Simulation summary

| Crystal | Symmetry | Functional | ΔH_f [eV atom⁻¹] |
|---|---|---|---|
| Pd3Pt5Au4 intermetallic | No. 123 | r²SCAN | -0.03 |